First-principles data

PW91 predicts that hexagonal Mo1 N2 Nb1 (P$\bar{6}$m2) ((0001) biaxial strain, ε = -1%) has a computed bandgap energy of 0.00 eV.

r2SCAN meta-GGA gives tetragonal Hg2 Se2 Sn1 Te1 (I4/mmm) (in the Pb$_{2}$SnSe$_{2}$Te lattice) a computed bandgap energy of 0.00 eV.